Simulation summary

We ran DFT (PBE) on RbGeI3 (No. 11) and found that its reciprocal of the direction-averaged inverse hole effective mass is 1.003 m₀.
When SnCdMgGeO6 (No. 146) is calculated with vdW-DF-cx, the reciprocal of the direction-averaged inverse hole effective mass is 1.937 m₀.